{"compound": "the reaction Ir(CH2CHCH2)3* → Ir(CH2CHCH2)2(CH2CCH2)* + H* on Ir(111) precovered with 5.0 CH3C per nm²", "system": "1.61 nm² cell", "method": "harmonic transition-state theory on r²SCAN+rVV10//rev-vdW-DF2", "remark": "the same calculation in rev-vdW-DF2 missed its lab check on clean surfaces' barriers; the barrier may be too low, as DFT didn't follow the whole path; any barrier to entering the layer is left out", "log10 of the reaction probability per collision from the gas (300 °C, if the layer doesn't block it)": 0.0}
{"compound": "the reaction Mo((CH3)3CN)2(N(CH3)2)2* → Mo((CH3)3CN)2(N(CH3)2)* + N(CH3)2* on Mo(321) precovered with 9.0 NH per nm²", "system": "1.67 nm² cell", "method": "harmonic transition-state theory on optB88-vdW//rev-vdW-DF2", "remark": "the same calculation in rev-vdW-DF2 missed its lab check on clean surfaces' barriers; the layer rearranges into a higher form than its reference, and a lower one may exist; the search may have missed a lower arrangement of the layer; any barrier to entering the layer is left out; may be too fast, as any rise to the separated fragments isn't counted", "log10 of the reaction probability per collision from the gas (300 °C, if the layer doesn't block it)": 0.0}